S substituting for Si at the coincidence interface of tetragonal MoSi2(110) with Ti(0001), substituting on the most open Si site, one solute atom per 0.71 nm², matched at 4:9 surface cells, rotated by 0.1°, Ti strained by 2.8% and 2.5% / r2SCAN meta-GGA (remark: not checked against measurements; an idealized interface, with no sites tried inside the Ti; a lower structure may exist; a lower, rearranged form isn't counted) / segregation energy from a substitutional site in bulk MoSi2 (negative if bound) -1.16 eV
boron substituted on an Si site at the coincidence interface of tetragonal MoSi2(110) with ruthenium(0001), most compressed Si site substituted, 1.24 nm² of interface per solute atom, supercell of 7:19 surface unit cells, rotated 4.2°, strain on Ru 1.6% and 1.3% / r2SCAN meta-GGA (remark: not checked against measurements; an idealized interface, with no sites tried inside the Ru) / segregation energy from a substitutional site in bulk MoSi2 (negative if bound) 0.07 eV
Si-site Sb at the commensurate MoSi2(110)/TaN(0001) heterointerface, with tetragonal MoSi2 and Ta-terminated TaN of WC type, one impurity atom per 0.71 nm², near-coincidence match of 4:9 surface cells, in-plane rotation 0.1°, misfit accommodated by straining TaN 2.8% and 2.5% / RPBE (remark: not checked against measurements; an idealized interface, with no sites tried inside the TaN) / segregation energy from a substitutional site in bulk MoSi2 (negative if bound) (most stable site) -0.25 eV
manganese on Mo sites in the tetragonal MoSi2(110) / N-terminated TiN(111) coincidence interface, substituting on the most open Mo site, one solute atom per 0.71 nm², matched at 4:9 surface cells, rotated by 0.1°, TiN strained by 0.9% and 0.6% / r2SCAN meta-GGA (remark: not checked against measurements; an idealized interface, with no sites tried inside the TiN) / segregation energy from a substitutional site in bulk MoSi2 (negative if bound) -0.30 eV
tetragonal MoSi2(110)/graphene-bilayer coincidence interface with Si replacing Mo, antisite areal density 1/(0.71 nm²), 4-to-13 surface-cell match at 13.9° rotation, graphene strained 2.1% and 1.8% to fit / rev-vdW-DF2 (remark: not checked against measurements; an idealized interface, with no sites tried inside the graphene) / segregation energy from a substitutional site in bulk MoSi2 (negative if bound) (most stable site) -3.94 eV
Ti substituting for Mo at the (114)[1-10] symmetric tilt grain boundary in C11b MoSi2, one solute atom per 0.81 nm² / r2SCAN meta-GGA (remark: not checked against measurements) / segregation energy from a substitutional site in bulk MoSi2 (negative if bound) (most stable site) -0.69 eV